Simulation summary

ScZrRu [Ima2] by r²SCAN → worst-axis resistivity scaling figure of merit ρ0 × λ 15.8 ×10⁻¹⁶ Ω m²
Ca2Ga3Zn5 [Ibam] by r²SCAN → second-order elastic constant C44 45.3 GPa, second-order elastic constant C55 35.6 GPa, second-order elastic constant C66 34.3 GPa
Cl2Cu2O6PbTe2 [P21] by r²SCAN → VB1–VB2 splitting in the spin channel of the VBM 0.00 eV
Cl5KV [Imm2] by r2SCAN+U+rVV10 → net magnetization 0.1 μB per atom
BrO4TbW [P-1] by r²SCAN → bulk elastic modulus 47 GPa
C16H28Cl2N4NiO8 [P-1] by r2SCAN+rVV10 → ⟨V_Bader⟩(N) 11.8 Å^3, ⟨V_Bader⟩(H) 6.1 Å^3, ⟨V_Bader⟩(Ni) 12.0 Å^3, ⟨V_Bader⟩(C) 8.2 Å^3, ⟨V_Bader⟩(O) 17.4 Å^3, ⟨V_Bader⟩(Cl) 5.5 Å^3
BaCo(PO4)2 [C2/m] by r2SCAN+U shifted to the HSE06 gap → calculated offset of the absorption onset above the band gap 0.33 eV, threshold energy for direct absorption of 10 per micrometer 2.53 eV, α_dir(589 nm) 0.00 per μm, maximum theoretical PV efficiency for a 0.5-micrometer-thick absorber (direct absorption only) 12.2 %
Ca4Al2N [I41/amd] by r²SCAN → real relative permittivity (n² − k²) at 633 nm 2.6, ε2 at 633 nm 13